Calculated properties

compound & case & method & remark & nuclear quadrupole coupling constant C_Q of ¹⁷O [MHz] \\
\hline
low-density a-InGaZnO4 (ρ = 4.75 g/cm³) & O atom (bonded to 2 In and 1 Zn; 2.41 Å from the defect) at an O vacancy holding one H (charge -1; as H on metal; the missing O was bonded to 3 In; nearest metals In at 2.0 Å, In at 2.6 Å, In at 2.9 Å, Zn at 3.1 Å and In at 3.6 Å) & LAK on r²SCAN geometries & such values missed their lab check; a learned potential made the glass; metals trap two of the electrons, and in HSE06 such forms are almost never as stable as charge +1 & 5.50 \\